Computed values

Calculations on wurtzite BeO (P63mc) (uniaxially strained by -3.6% along [1-100]) with r2SCAN+rVV10 yield a directionally averaged hole effective mass (harmonic mean) of 1.078 m_e, a total energy per atom referenced to zero strain of 12.22 meV/atom and a uniaxial stress (tension positive) of -15.45 GPa. With DFT (PBEsol), we obtain for ScPtNS (P4/mmm) a bulk modulus B of 173 GPa. With PET-OMAD-S (machine-learned potential), we obtain for Cd6LaSc (P4/mmm) a stiffness matrix element C44 of 27.05 GPa, a ν_VRH of 0.356, a polycrystalline longitudinal sound velocity of 3.223 km s⁻¹, a shear sound speed (polycrystalline) of 1.522 km s⁻¹ and a Debye characteristic temperature from elastic data of 180.7 K. With r2SCAN meta-GGA, we obtain for RbIF (I4/mmm) a stiffness matrix element C33 of 67.38 GPa and a stiffness matrix element C44 of 0.63 GPa. With HSE06+D3(BJ), we obtain for C3H6NSb (C2/c) (at 3 GPa) a computed Eg of 4.16 eV. With DFT (PBEsol), we obtain for InGaSb2 (P-4m2) a near-Fermi-level density of states (DOS, window half-width ≈ 0.2 eV) of 0.394 states/eV per atom, a mean Fermi velocity ⟨vF⟩ of 10.05 10⁵ m/s, a stiffness matrix element C11 of 47.08 GPa, a stiffness matrix element C12 of 55.89 GPa, a stiffness matrix element C13 of 51.77 GPa and a stiffness matrix element C33 of 85.86 GPa. With DFT (PBEsol), we obtain for Y4Pt4GaSn (P4/mbm) a ΔHf of -1.08 eV per atom. Calculations on Ta4Pt5Pd (P4/mmm) with r2SCAN+rVV10 yield a near-Fermi-level density of states (DOS, window half-width ≈ 0.2 eV) of 0.577 states/eV per atom.